Calculated properties

OH-terminated m-HfO₂(1̄11) (terminal OH: 2.3 nm⁻², bridging OH: 2.3 nm⁻²), O atom (in C3H8AlO2; bonded to C and Al, and to Hf of the surface) of the adsorbed product of the step O-AlMe(OiPr)* + H2O → O-Al(OH)(OiPr)* + CH4 (earlier: AlMe2(OiPr) monomer binds at O-H and loses Me as CH4), adsorption density 0.76 nm⁻²; r2SCAN+rVV10 (remark: the product may have lower forms); bond length O-C: 1.44 Å; bond length O-Al: 1.79 Å; bond length O-Hf (to the surface): 2.26 Å; height above the adsorbate-free surface's top heavy atom: 0.7 Å
hydroxylated α-quartz SiO₂(101̄0) with 7.6 vicinal silanols nm⁻², etch step (*O)3SiF + HF(g) + NH3(g) → (*O)2SiF2 + *OH + NH3(g) (HF breaking the Si-O back bond, with NH3 as the proton's relay), lateral cell size: 1.31 nm²; rev-vdW-DF2//r2SCAN+rVV10 (remark: r2SCAN+rVV10 missed its lab check on barriers; a better way to the gas may need less; a higher saddle may lie on the way; a proton is already shared or passed in the adsorbed state; the reference surface relaxed to a lower form); overall barrier (largest rise from any state to a later one, desorption included): 2.26 eV
corundum (alumina), Mo in an interstitial position, charge +2, spin 1, about S6 symmetry, nucleus: O with 4 Al at 1.81 to 1.98 Å, 4.47 Å from the atom with the most spin, mean of 6 alike; DD-PBE0 on HSE06 geometries; isotropic ¹⁷O hyperfine coupling a: -0.24 MHz; axial ¹⁷O hyperfine coupling b (A∥ = a + 2b): -0.16 MHz; quadrupole coupling eQVzz/h of ¹⁷O: 2.23 MHz; net spin on the atom (in its Voronoi cell): 0.001 electrons